DFT results

We ran PBEsol on AuKS (#63) ([001] axis strained uniaxially by -1.6%) and found that its wavenumber of the lowest-lying optical phonon at the Brillouin zone centre (negative if imaginary) is 42.58 cm-1.
We ran MACE-MPA-0 (machine-learned potential) on InSc$_{2}$YN$_{4}$ (#10) and found that its wavenumber of the lowest-lying optical phonon at the Brillouin zone centre (negative if imaginary) is 112.7 cm-1.
We ran PBEsol on Ge$_{3}$SSe$_{2}$ (#71) and found that its wavenumber of the lowest-lying optical phonon at the Brillouin zone centre (negative if imaginary) is -100.8 cm-1.
We ran PBEsol on a nanosheet of PtSe$_{2}$ and found that its wavenumber of the lowest-lying optical phonon at the Brillouin zone centre (negative if imaginary) is 178.6 cm-1.
When Gd2O2S (I4/mmm) is calculated with PBEsol, the wavenumber of the lowest-lying optical phonon at the Brillouin zone centre (negative if imaginary) is 65.57 cm-1.
When GeSSe (#156) ([1$\bar{1}$00] axis strained uniaxially by +1%) is calculated with PBE+D3(BJ), the wavenumber of the lowest-lying optical phonon at the Brillouin zone centre (negative if imaginary) is 146.0 cm-1.
When hcp Sm is calculated with PET-OMat-S (machine-learned potential), the wavenumber of the lowest-lying optical phonon at the Brillouin zone centre (negative if imaginary) is 40.18 cm-1.
We ran PBE on matlockite-type BaFI ([110] axis strained uniaxially by -1.5%) and found that its wavenumber of the lowest-lying optical phonon at the Brillouin zone centre (negative if imaginary) is 53.72 cm-1, its relative permittivity ε$_{r}$ (electronic contribution, averaged over directions) is 3.554 and its directionally averaged long-wavelength refractive index is 1.885.
We ran PBEsol on L12 AlTi$_{3}$ and found that its wavenumber of the lowest-lying optical phonon at the Brillouin zone centre (negative if imaginary) is 216.2 cm-1.
We ran PBE on AlGaP$_{2}$ (#115) ((001) in-plane biaxial strain of -1%) and found that its wavenumber of the lowest-lying optical phonon at the Brillouin zone centre (negative if imaginary) is 120.3 cm-1, its relative permittivity ε$_{r}$ (electronic contribution, averaged over directions) is 9.288 and its directionally averaged long-wavelength refractive index is 3.048.
We ran PET-MAD-S 1.6 (machine-learned potential) on MgZn2S2Se (Imm2) and found that its wavenumber of the lowest-lying optical phonon at the Brillouin zone centre (negative if imaginary) is 80.95 cm-1.
When Co7GeSi (P3m1) is calculated with MACE-MPA-0 (machine-learned potential), the wavenumber of the lowest-lying optical phonon at the Brillouin zone centre (negative if imaginary) is 92.57 cm-1.
We ran PET-MAD-S 1.6 (machine-learned potential) on Na2LiTe3 (Cmcm) and found that its wavenumber of the lowest-lying optical phonon at the Brillouin zone centre (negative if imaginary) is -55.00 cm-1.
We ran PBEsol on HfNbCN (P4/mmm) and found that its wavenumber of the lowest-lying optical phonon at the Brillouin zone centre (negative if imaginary) is 174.6 cm-1.
We ran PET-OMAD-S (machine-learned potential) on Pb$_{3}$Si (#115) and found that its wavenumber of the lowest-lying optical phonon at the Brillouin zone centre (negative if imaginary) is 24.91 cm-1.
When AgAl (#166) (lattice fixed to that of AlCu) is calculated with EAM (force field) (remark: doubtful: it relaxed to a cell whose proportions differ from the given one's by over 8%), the wavenumber of the lowest-lying optical phonon at the Brillouin zone centre (negative if imaginary) is 145.5 cm-1.
When ZrBaTe$_{3}$ (#194) is calculated with SevenNet-0 (machine-learned potential), the wavenumber of the lowest-lying optical phonon at the Brillouin zone centre (negative if imaginary) is -29.94 cm-1.
We ran PBEsol on Cu2AsF (P-4m2) and found that its wavenumber of the lowest-lying optical phonon at the Brillouin zone centre (negative if imaginary) is 40.74 cm-1.
When Ni$_{3}$PtGe$_{4}$ (#6) is calculated with PET-OMat-S (machine-learned potential), the wavenumber of the lowest-lying optical phonon at the Brillouin zone centre (negative if imaginary) is 79.10 cm-1.
When NiPd$_{2}$Si$_{6}$ (#139) (lattice fixed to that of Co$_{2}$NiSi$_{6}$) is calculated with PBEsol, the wavenumber of the lowest-lying optical phonon at the Brillouin zone centre (negative if imaginary) is 69.59 cm-1.
When Sn$_{2}$AuRh (#164) is calculated with PBE, the wavenumber of the lowest-lying optical phonon at the Brillouin zone centre (negative if imaginary) is 75.62 cm-1.
When Pb$_{2}$CGe (#115) is calculated with PET-OMAD-S (machine-learned potential), the wavenumber of the lowest-lying optical phonon at the Brillouin zone centre (negative if imaginary) is 49.83 cm-1.
We ran PBEsol on MgZn3O4 (P3m1) (-1.2% biaxial strain in the (11-20) plane) and found that its wavenumber of the lowest-lying optical phonon at the Brillouin zone centre (negative if imaginary) is 69.73 cm-1.
We ran SevenNet-l3i5 (machine-learned potential) on GdGaO3 (R3c) and found that its wavenumber of the lowest-lying optical phonon at the Brillouin zone centre (negative if imaginary) is 110.3 cm-1.